GFN1-xTB (tight binding) gives ordered ZrSe0.75S0.25 (space group C2) a bulk modulus of 57 GPa.
DFT (LDA) gives PdPt2SbTe (space group P21/m) (remark: doubtful: the cells may differ in a second way, such as a distortion that only some of them made, so their differences needn't come from the stated change) a DOS near E_F (about ±0.2 eV) of 0.490 states/eV per atom.
MS-PBEl gives GeSn6C (space group R3m) (remark: doubtful: it includes the strain energy of another functional's geometry) a heat of formation of 0.59 eV per atom.
DD-RSH-CAM predicts that Ruddlesden–Popper Sr3Ti2O7 (space group I4/mmm) (+1.5% biaxial strain in the (100) plane) has a calculated E_g (direct) of 4.942 eV.